Computed values

We ran ωB97X-D3(BJ) on gaseous ReF4 (name: rhenium tetrafluoride) and found that its central atom–ligand distance d(Re–F) is 1.856 Å, its θ_min(F–Re–F) is 90 degrees and its largest F–Re–F bond angle is 180 degrees. When the wet-etch step in which aqueous H3O⁺ hydrolyzes the Si-C bond of a Si(OH)3-CH2SiH3 cluster representing SiC or SiCO (3 additional explicit water molecules, 1 M etchant, dissociative pathway) is calculated with ωB97M-V/C-PCM//B3LYP-D4 (remark: this method missed its lab check; probably too high, as the hydronium must stay beside the bond), the free energy of activation ΔG_act (25 °C, max. rise from reactants or any prior minimum) is 160.1 kJ mol⁻¹ and the lg(k/s⁻¹) per bond from Eyring theory at 25 °C and c(etchant) = 1 mol/L is -15.3.